First-principles data

| Compound | Case | Functional | Remark | cut-off frequency below which phonon modes account for 50% of the lattice heat conduction [THz] | Phonon MFP Λ at κ_cum/κL = 50% [nm] |
|---|---|---|---|---|---|
| 3C-silicon carbide | tin dopant on a carbon site, charge state +3, 3 unpaired electrons, free-carrier scattering neglected, defect concentration 1 × 10²⁰ cm⁻³, T = 300 K, RTA | r2SCAN + T-matrix and Boltzmann transport | this method missed its lab check on dopants that give free carriers; the defect's scattering is probably a little low; leaves out scattering by the defect's spin or reorientation; may not be converged in the phonon mesh | 3.8 | 290 |
| c-boron nitride | interstitial chromium atom, defect charge q = 0, n_def = 1 × 10^20 cm^-3, T = 300 K, RTA solution | r2SCAN + T-matrix and Boltzmann transport | this method missed its lab check; may not be converged in the phonon mesh; rough, as an atom is too loosely held to be harmonic | 13 | 33 |
| rutile tin dioxide | beryllium dopant on a tin site, q = -2, Be relaxed off-site, no electron–phonon scattering, defect density 1e20 cm⁻³, T = 300 K, relaxation time approximation | HSE06 (partly with r2SCAN force constants) + T-matrix and Boltzmann transport | the same calculation in r2SCAN missed its lab check on dopants that give free carriers; the defect's scattering is probably a little low | 2.3 | 68 |